{"compound": "C2H5(ads) → CH3CH(ads) + H(ads) on Si-terminated RhSi(011) (MnP type, axes b < a < c)", "method": "harmonic transition-state theory on rev-vdW-DF2", "remark": "this method missed its lab check on barriers", "log10 k_fwd (s⁻¹) at 200 °C": 1.4, "log10 k_fwd (s⁻¹) at 300 °C": 3.3, "log10 k_fwd (s⁻¹) at 400 °C": 4.7, "log10 kb (s⁻¹ per site, unit coverages) at 300 °C": 9.4}
{"compound": "HF on α-cristobalite SiO2(101) with 4.9 F/nm²", "system": "intact molecule, surface coverage 0.61 nm^-2", "method": "RPA@PBEsol//r2SCAN+rVV10", "remark": "not checked against measurements", "E_ads (negative for stable adsorption) [eV]": -0.13}
{"compound": "Ti2AlN", "space_group": "P6_3/mmc", "system": "neutral V_Al, referenced to elemental Al", "method": "r²SCAN", "remark": "not checked against measurements", "energy of formation [eV]": 3.31}
{"compound": "InGaZnO4 in the amorphous state", "system": "O atom (bonded to 1 Ga and 2 Zn at 1.79 to 1.93 Å), defect-free quenched configuration #5", "method": "r²SCAN", "remark": "such values missed their lab check; a learned potential made the glass", "nuclear quadrupole coupling constant C_Q of ¹⁷O [MHz]": 4.03, "electric-field-gradient (EFG) asymmetry η": 0.21}